DFT results

We ran a mean-field microkinetic model on rev-vdW-DF2 (worse than guessing on published processes) on ruthenium thermal ALD on the Ru(10-11) surface by alternating Ru(TMM)(CO)3 and H2 pulses (doses: 10 Pa for 2 s then 100 Pa for 10 s, with 5 s purges, tmm: trimethylenemethane) (remark: this model missed its lab check; the model has no sink for the precursor's carbon, so any that stays limits growth; self-limited growth, with solid C favoured) and found that its net Ru growth per cycle (300 °C) is 0.33 atoms/nm² and its net Ru growth per cycle (400 °C) is 0.74 atoms/nm².